Computed values

When F-43m AlSb containing 5.4×10²⁰ cm⁻³ of O_Sb defects (3.12% of Sb sites) (neutral dopants repeated periodically, r2SCAN-rVV10 lattice constants of the undoped host, site symmetry 3m, SOC neglected) is calculated with HSE06 on r²SCAN geometries (remark: not checked against measurements), the shift ΔE of the lowest CBM-derived majority-spin level upon doping is 0.006 eV, the spectral weight of the lowest level arising from conduction-band-edge splitting in the majority-spin channel is 81 %, the ΔE on doping (2nd-lowest sublevel of the split CB edge, majority spin) is 0.282 eV and the share of spectral weight in the second-lowest sublevel of the split CBM, majority spin is 9 %.